Simulation summary

compound & symmetry & functional & formation energy per atom [eV atom⁻¹] \\
\hline
Y8Al & I4/mmm & r2SCAN & 0.0 \\